Simulation summary

Q: What does DFT-r2SCAN give for Li$_{2}$PdGa (space group F$\bar{4}$3m, #216)?
A: The reflectance (450 nm) is 58 %, the reflectance (550 nm) is 83 %, the reflectance (633 nm) is 89 % and the reflectance (650 nm) is 90 %.

Q: What does r²SCAN+U+rVV10 shifted to the HSE06 gap give for Mn$_{3}$F$_{8}$·12H$_{2}$O (space group P$\bar{1}$, #2)?
A: The onset of direct absorption at 1 per μm is 2.80 eV, the calculated onset above band gap is 0.00 eV, the onset of direct absorption at 10 per μm is 6.60 eV, the direct absorption at 589 nm is 0.00 per μm and the efficiency of an ideal solar cell 0.5 μm thick by direct absorption is 3.0 %.